Computed values

Within vdW-DF2, the point defect B_Ge in Ni2GeO4 in Fd-3m, No. 227 (1 in 4) is found to have a ΔE_sub of 0.19 eV.
Mo3S2Se4 in Cm, No. 8 was studied in GFN1-xTB (tight binding) (remark: doubtful: it relaxed to a cell whose proportions differ from the given one's by over 8%), where its conduction-band effective mass equals 0.94 m_e.